First-principles data

When Tm3Os (Pnma) is calculated with r2SCAN meta-GGA, the mean Bader charge on thulium atoms is 1.01 e and the mean Bader charge on osmium atoms is -3.02 e.

We ran r2SCAN meta-GGA on Ag2Sc2PuS6 (C2/m) and found that its mean Bader charge on silver atoms is 0.48 e, its mean Bader charge on scandium atoms is 1.88 e, its mean Bader charge on plutonium atoms is 1.92 e and its mean Bader charge on sulfur atoms is -1.11 e.

When silver chromium disulfide (R-3m) is calculated with r2SCAN meta-GGA, the mean Bader charge on silver atoms is 0.35 e, the mean Bader charge on chromium atoms is 1.42 e and the mean Bader charge on sulfur atoms is -0.88 e.

When UNiB4 (I4/mmm) is calculated with r2SCAN meta-GGA, the mean Bader charge on uranium atoms is 1.79 e, the mean Bader charge on nickel atoms is -0.08 e and the mean Bader charge on boron atoms is -0.43 e.

When Ti2MoMn3 (P4/mmm) is calculated with r2SCAN meta-GGA, the mean Bader charge on titanium atoms is 1.19 e, the mean Bader charge on molybdenum atoms is 0.07 e and the mean Bader charge on manganese atoms is -0.82 e.

We ran r²SCAN+U on Sr2Co2O5 (Cm) and found that its mean Bader charge on strontium atoms is 1.62 e, its mean Bader charge on cobalt atoms is 1.57 e and its mean Bader charge on oxygen atoms is -1.28 e.

When RaThSb2 (R-3m) is calculated with r²SCAN+rVV10, the mean Bader charge on radium atoms is 1.33 e, the mean Bader charge on thorium atoms is 1.87 e and the mean Bader charge on antimony atoms is -1.60 e.

When Rh2PtSn4 (R-3m) is calculated with r2SCAN meta-GGA, the mean Bader charge on rhodium atoms is -0.81 e, the mean Bader charge on platinum atoms is -0.99 e and the mean Bader charge on tin atoms is 0.65 e.

We ran r²SCAN+U on TiTa2O6 (P4_2/mnm) and found that its mean Bader charge on titanium atoms is 1.81 e, its mean Bader charge on tantalum atoms is 3.00 e and its mean Bader charge on oxygen atoms is -1.30 e.

When MgFeScO4 (Imma) is calculated with r²SCAN+U, the mean Bader charge on magnesium atoms is 1.75 e, the mean Bader charge on iron atoms is 1.86 e, the mean Bader charge on scandium atoms is 2.08 e and the mean Bader charge on oxygen atoms is -1.42 e.

We ran r²SCAN+rVV10 on CaY2Se4 (Imma) and found that its mean Bader charge on calcium atoms is 1.50 e, its mean Bader charge on yttrium atoms is 1.96 e and its mean Bader charge on selenium atoms is -1.36 e.

When KB5O7(OH)2·H2O (P2_1/c) is calculated with r²SCAN+rVV10, the mean Bader charge on potassium atoms is 0.90 e, the mean Bader charge on hydrogen atoms is 0.65 e, the mean Bader charge on boron atoms is 2.43 e and the mean Bader charge on oxygen atoms is -1.56 e.

When MnSb4Se7 (Cm) is calculated with r²SCAN+rVV10, the mean Bader charge on manganese atoms is 1.17 e, the mean Bader charge on antimony atoms is 1.02 e and the mean Bader charge on selenium atoms is -0.75 e.

We ran r²SCAN+U on Fe5(PO4)4 (P-1) and found that its mean Bader charge on iron atoms is 1.73 e, its mean Bader charge on phosphorus atoms is 3.89 e and its mean Bader charge on oxygen atoms is -1.51 e.

We ran r2SCAN meta-GGA on La3Sn2O (Pnma) and found that its mean Bader charge on lanthanum atoms is 1.60 e, its mean Bader charge on tin atoms is -1.70 e and its mean Bader charge on oxygen atoms is -1.39 e.

When Ca2YNpN4 (P2/m) is calculated with r2SCAN meta-GGA, the mean Bader charge on calcium atoms is 1.45 e, the mean Bader charge on yttrium atoms is 1.99 e, the mean Bader charge on neptunium atoms is 2.17 e and the mean Bader charge on nitrogen atoms is -1.77 e.